Calculations on the (100) surface of AgBiP2S6 [P21] with r²SCAN+rVV10 yield a valence band maximum below the vacuum level of 6.16 eV.
With r²SCAN+rVV10, we obtain for the (10-2) surface of Zn2Hg2Se3S [#5] a valence band maximum below the vacuum level of 5.84 eV.
Calculations on the (11-20) surface of Na3PO3S [#161] with r²SCAN yield a valence band maximum below the vacuum level of 4.58 eV.
Calculations on the (101) surface of LaTl2Cl5 [#62] with r²SCAN+rVV10 yield a valence band maximum below the vacuum level of 6.54 eV.
With r²SCAN, we obtain for the (10-1) surface of Mg4Sr3ON4 [#12] a valence band maximum below the vacuum level of 2.97 eV.
With r²SCAN, we obtain for the (010) surface of Lu8Ca3SrO16 [#31] a valence band maximum below the vacuum level of 5.48 eV.
With r²SCAN+rVV10, we obtain for the (100) surface of AlSr3N3 [#64] a valence band maximum below the vacuum level of 1.83 eV.
Calculations on the (10-1) surface of CaO2 [C2/c] with r²SCAN+rVV10 yield a valence band maximum below the vacuum level of 5.33 eV.
With r²SCAN, we obtain for the (100) surface of NiFeP6 [#33] (spin-paired calculation) a valence band maximum below the vacuum level of 5.27 eV.
With r²SCAN, we obtain for the (001) surface of W12Y5NaO32 [#10] a valence band maximum below the vacuum level of 3.40 eV.
With r²SCAN, we obtain for the (0001) surface of BiGaTeO6 [P312] a valence band maximum below the vacuum level of 5.55 eV.
Calculations on the (011) surface of CuH2S2O8 [#14] with r²SCAN+U+rVV10 yield a valence band maximum below the vacuum level of 8.68 eV.
Calculations on the (10-10) surface of Ba3Sr3Bi2N2 [P63/mmc] with r²SCAN+rVV10 yield a valence band maximum below the vacuum level of 3.09 eV.
With r²SCAN+rVV10, we obtain for the (110) surface of chalcopyrite SnMgSb2 a valence band maximum below the vacuum level of 5.06 eV.
Calculations on the (100) surface of Sm2(O2)(SeO3)2·2H2O [P21/c] with r²SCAN+rVV10 (remark: 4f levels left out) yield a valence band maximum below the vacuum level of 6.04 eV.
Calculations on the (001) surface of CdPtO4H2 [#14] with r²SCAN+rVV10 yield a valence band maximum below the vacuum level of 6.00 eV.
Calculations on the (010) surface of BeGaAlGeN4 [Pc] with r²SCAN yield a valence band maximum below the vacuum level of 5.95 eV.
Calculations on the (010) surface of ScNaSiO4 [#62] with r²SCAN yield a valence band maximum below the vacuum level of 6.03 eV.
Calculations on the (0001) surface of GeAs2Se4 [R-3m] with r²SCAN+rVV10 yield a valence band maximum below the vacuum level of 5.37 eV.
Calculations on the (110) surface of AlLaCaO4 [#107] with r²SCAN yield a valence band maximum below the vacuum level of 5.72 eV.
Calculations on the (010) surface of GaAlSiO5 [Pnma] with r²SCAN yield a valence band maximum below the vacuum level of 8.27 eV.
With r²SCAN+rVV10, we obtain for the (11-20) surface of AlBPN [#160] a valence band maximum below the vacuum level of 5.16 eV.
With r²SCAN, we obtain for the (2-1-12) surface of Sc7WN9 [P312] a valence band maximum below the vacuum level of 4.12 eV.
Calculations on the (11-20) surface of LuBi3O6 [R-3] with r²SCAN yield a valence band maximum below the vacuum level of 4.73 eV.
Calculations on the (110) surface of DyOF [#216] with r²SCAN (remark: 4f levels left out) yield a valence band maximum below the vacuum level of 5.60 eV.
With r²SCAN, we obtain for the (11-20) surface of ZrCaO3 [#161] a valence band maximum below the vacuum level of 6.18 eV.
With r²SCAN, we obtain for the (20-1) surface of Sc3BiS6 [#11] a valence band maximum below the vacuum level of 5.41 eV.
Calculations on the (11-20) surface of Li3La(CN2)3 [R3c] with r²SCAN yield a valence band maximum below the vacuum level of 5.34 eV.
With r²SCAN+rVV10, we obtain for the (01-14) surface of Sc3K3Te2Se4 [#164] a valence band maximum below the vacuum level of 3.99 eV.
With r²SCAN, we obtain for the (100) surface of BeGeAs2 [#92] a valence band maximum below the vacuum level of 5.24 eV.
With r²SCAN+rVV10, we obtain for the (001) surface of SnCa4Se5 [#87] a valence band maximum below the vacuum level of 4.69 eV.
With r²SCAN, we obtain for the (001) surface of Si7O4N2 [#4] a valence band maximum below the vacuum level of 5.11 eV.